With DFT-PBEsol, we obtain for La₄CON₂ (I4/mmm) an energy of formation of -1.38 eV/atom.
With DFT-r2SCAN, we obtain for CuSc₆N₄ (I4/mmm) an energy of formation of -1.61 eV/atom.
With DFT-r2SCAN, we obtain for LaNiO₂ (P4/mmm) an energy of formation of -2.45 eV/atom.
With r2SCANh, we obtain for SrPbCu₄O₄ (P2₁/c) an energy of formation of -1.15 eV/atom.
Calculations on LaPd₂B₂C (I4/mmm) with DFT-r2SCAN yield an energy of formation of -0.58 eV/atom.
Calculations on Mo₅B₆ (Cmmm) with DFT-r2SCAN yield an energy of formation of -0.46 eV/atom.
With DFT-r2SCAN, we obtain for ScGeTe₃ (R-3) an energy of formation of -0.78 eV/atom.
Calculations on GaAl2Sb3 (Cc) with r2SCAN+rVV10 yield an energy of formation of -0.22 eV/atom.
With DFT-PBEsol, we obtain for ScZrN2 (P63/mmc) an energy of formation of -2.03 eV/atom.
With r2SCAN+U, we obtain for SrMn(CO3)2 (P63/m) an energy of formation of -2.18 eV/atom.
Calculations on SrSnN₂ (P2₁2₁2₁) with DFT-r2SCAN yield an energy of formation of -0.49 eV/atom.
With DFT-r2SCAN, we obtain for Li₂SrCaCu₂Si₂S₈ (P1) an energy of formation of -1.27 eV/atom.
With r2SCAN+rVV10, we obtain for KZn₂Bi₂ (I4/mmm) an energy of formation of -0.22 eV/atom.
Calculations on ErNi₂P₂ (I4/mmm) with DFT-r2SCAN yield an energy of formation of -1.09 eV/atom.
With DFT-r2SCAN, we obtain for BaAu₂Sn₂ (P4/nmm) an energy of formation of -0.64 eV/atom.
Calculations on MgSn₃Se₄S₂Cl₂ (P-3m1) with r2SCAN+rVV10 yield an energy of formation of -0.90 eV/atom.